{"formula": "4H-SiC", "sg": "P63mc", "case": "F on C's site next to vanadium (V, which isn't a vacancy) on Si's site, 4H polytype, charge +2, spin 1, on the hexagonal site of C and the quasi-cubic site of Si, about C1 symmetry, nucleus: F with 1 Si at 1.86 Å and 1 V at 2.06 Å, part of the defect, 2.06 Å from the atom with the most spin", "xc": "r²SCAN on HSE06 geometries", "local spin population from Voronoi analysis [electrons]": 0.053}
{"formula": "InP", "case": "P-on-In antisite adjacent to a C dopant on a P site, charge 0, spin 1/2, about Cs symmetry, nucleus: P with 4 In at 2.56 to 2.57 Å, 4.33 Å from the atom with the most spin", "xc": "PBEsol on HSE06 geometries", "local spin population from Voronoi analysis [electrons]": 0.028}
{"formula": "monoclinic HfO2", "case": "W dopant on a Hf site adjacent to a Ba dopant on a Hf site, charge -2, spin 1, about C1 symmetry, nucleus: Hf with 7 O at 1.93 to 2.48 Å, 3.53 Å from the atom with the most spin", "xc": "r²SCAN on HSE06 geometries", "local spin population from Voronoi analysis [electrons]": 0.021}
{"formula": "rutile SnO2", "sg": "P42/mnm", "case": "F on O's site next to Zn on Sn's site, charge 0, spin 1/2, about Cs symmetry, nucleus: Sn with 6 O at 2.01 to 2.14 Å, 2.14 Å from the atom with the most spin", "xc": "r²SCAN on HSE06 geometries", "local spin population from Voronoi analysis [electrons]": -0.007}
{"formula": "tetragonal GeO2", "case": "Ni dopant on a Ge site, charge -1, spin 1/2, about D2h symmetry, nucleus: Ni with 6 O at 1.88 to 2.00 Å, part of the defect and with the most spin", "xc": "HSE06", "local spin population from Voronoi analysis [electrons]": 0.902, "PAW-sphere s spin population of the atom [electrons]": 0.005, "p contribution to the site's PAW-sphere spin magnetisation [electrons]": 0.001, "integrated d spin density inside the atomic PAW sphere [electrons]": 0.889}
{"formula": "monoclinic ZrO2", "sg": "P21/c", "case": "H at an interstitial site adjacent to a La dopant on a Zr site, charge -1, spin 1/2, about C1 symmetry, nucleus: Zr with 7 O at 2.06 to 2.28 Å, 3.58 Å from the atom with the most spin", "xc": "r²SCAN on HSE06 geometries", "remark": "this charge is never the stable one", "local spin population from Voronoi analysis [electrons]": 0.017}
{"formula": "bixbyite In2O3", "sg": "Ia-3", "case": "N on O's site next to a vacancy of In, charge +1, spin 1/2, on the In site with 6 O at a mean 2.19 Å, about C1 symmetry, nucleus: In with 5 O at 2.08 to 2.22 Å, 3.43 Å from the atom with the most spin", "xc": "DD-PBE0 on HSE06 geometries", "remark": "this charge is never the stable one", "local spin population from Voronoi analysis [electrons]": 0.002}
{"formula": "ZnO", "case": "H at an interstitial site adjacent to an Ag dopant on a Zn site, charge +1, spin 1/2, about Cs symmetry, nucleus: Zn with 4 O at 1.94 to 2.01 Å, 3.03 Å from the atom with the most spin, mean of 2 alike", "xc": "PBEsol on HSE06 geometries", "remark": "sensitive to the k-mesh", "local spin population from Voronoi analysis [electrons]": 0.012}
{"formula": "Ge", "case": "substitutional Mn dopant, at the measured lattice, charge -1, spin 2, about Cs symmetry, nucleus: Ge with 4 Ge at 2.43 to 2.45 Å, 4.04 Å from the atom with the most spin", "xc": "HSE06", "local spin population from Voronoi analysis [electrons]": 0.003, "PAW-sphere s spin population of the atom [electrons]": 0.004, "p contribution to the site's PAW-sphere spin magnetisation [electrons]": 0.002, "integrated d spin density inside the atomic PAW sphere [electrons]": -0.002}
{"formula": "zircon-type ZrSiO4", "case": "P dopant on a Si site adjacent to a N dopant on an O site, charge +1, spin 1/2, about Cs symmetry, nucleus: O with 1 Si at 1.63 Å and 2 Zr at 2.12 to 2.32 Å, 2.82 Å from the atom with the most spin, mean of 2 alike", "xc": "r²SCAN on HSE06 geometries", "local spin population from Voronoi analysis [electrons]": 0.026}
{"formula": "β-Si3N4", "sg": "P63/m", "case": "Ti dopant on a Si site adjacent to a B dopant on a Si site, charge 0, spin 1/2, about Cs symmetry, nucleus: Si with 4 N at 1.73 to 1.74 Å, 3.36 Å from the atom with the most spin, mean of 2 alike", "xc": "DD-PBE0 on HSE06 geometries", "local spin population from Voronoi analysis [electrons]": 0.000}
{"formula": "Si", "case": "H at an interstitial site adjacent to a substitutional Se dopant, charge 0, spin 1/2, about C3v symmetry, nucleus: Si with 4 Si at 2.35 to 2.36 Å, 3.86 Å from the atom with the most spin, mean of 3 alike", "xc": "DD-PBE0 on HSE06 geometries", "remark": "the cell is far too small for this state", "local spin population from Voronoi analysis [electrons]": 0.009}
{"formula": "bixbyite Y2O3", "case": "Y monovacancy adjacent to a N dopant on an O site, charge 0, spin 1, on the Y site with 6 O at a mean 2.28 Å, about C1 symmetry, nucleus: Y with 5 O at 2.18 to 2.31 Å and 1 N at 2.75 Å, 2.75 Å from the atom with the most spin", "xc": "r²SCAN on HSE06 geometries", "local spin population from Voronoi analysis [electrons]": 0.019}
{"formula": "HfSiO4", "sg": "I41/amd", "case": "La dopant on a Hf site adjacent to a F dopant on an O site, charge -1, spin 1/2, about Cs symmetry, nucleus: Si with 4 O at 1.64 to 1.68 Å, 2.87 Å from the atom with the most spin", "xc": "HSE06", "remark": "this charge is never the stable one", "local spin population from Voronoi analysis [electrons]": 0.123, "PAW-sphere s spin population of the atom [electrons]": 0.004, "p contribution to the site's PAW-sphere spin magnetisation [electrons]": 0.018, "integrated d spin density inside the atomic PAW sphere [electrons]": 0.016}
{"formula": "GaAs", "case": "Ga monovacancy adjacent to a S dopant on an As site, charge -1, spin 1/2, about Cs symmetry, nucleus: As with 4 Ga at 2.45 to 2.47 Å, 4.16 Å from the atom with the most spin, mean of 2 alike", "xc": "PBEsol on HSE06 geometries", "local spin population from Voronoi analysis [electrons]": 0.025}
{"formula": "corundum (Al2O3)", "case": "Hf dopant on an Al site adjacent to a Hf dopant on an Al site, charge -1, spin 1/2, about Ci symmetry, nucleus: Hf with 6 O at 2.07 to 2.21 Å, part of the defect and with the most spin, mean of 2 alike", "xc": "DD-PBE0 on HSE06 geometries", "local spin population from Voronoi analysis [electrons]": 0.315}